fcc Al(111) deposited on orthorhombic Si2CN4(100) was studied in r²SCAN+rVV10 (remark: this method failed a lab check: work of separation), where its work of separation equals 1.36 J/m^2.

Within r²SCAN, for its lowest face, InHfIr2 (I4/mmm) is found to have an E_surf of 1.73 J/m^2 and a Φ of 4.40 eV.

a film of orthorhombic FeP2(010) on tetragonal CuInSe2(101) was studied in r²SCAN+rVV10 with HSE06 band edges, where its VBM of FeP2 relative to CuInSe2 equals -0.526 eV and its CBM of FeP2 relative to CuInSe2 equals 0.346 eV.

Within r²SCAN+rVV10, cubic C(100) deposited on cubic Ge(100) is found to have a work of separation of 3.42 J/m^2 and a shortest distance across the interface of 1.96 Å.

InZnNS (Pca21) was studied in DFT-HSE06, where its calculated electronic band gap equals 1.73 eV.

the RuAl(110)–orthorhombic perovskite-structured LaScO3(100) interface was studied in r²SCAN+rVV10, where its interfacial separation equals 1.44 Å.

Within r²SCAN+rVV10 with HSE06 band edges, the hexagonal NiAs(10-10)/cubic NaCl(100) interface (remark: this method failed a lab check: a barrier's change between two metals on one substrate) is found to have an n-type barrier height of 3.89 eV and a p-type barrier height of 2.80 eV.

Within r²SCAN+rVV10, I4/mmm TiAl3(001) on Fm-3m Ni(100) is found to have a work of separation of 4.91 J/m^2, a shortest distance across the interface of 2.32 Å and a CPD of -0.769 eV.

Within r²SCAN+rVV10 with HSE06 band edges, the hexagonal NdGa2(0001)/zinc-blende AlSb(111)B interface, lattice match 3 (remark: this method failed a lab check: a barrier's change between two metals on one substrate; 4f levels left out) is found to have an n-type barrier height of 1.28 eV and a p-type barrier height of 0.273 eV.

Within DFT-HSE06, LaKO2 (R-3m) is found to have a calculated electronic band gap of 5.23 eV.

bcc Cs(110) deposited on tetragonal V8N(100), lattice match 2 was studied in r²SCAN+rVV10, where its work of separation equals 1.06 J/m^2, its shortest distance across the interface equals 3.52 Å and its CPD equals -2.64 eV.

Within DFT-r2SCAN, CoTa3B5 (R32) is found to have a bulk modulus B0 of 307 GPa.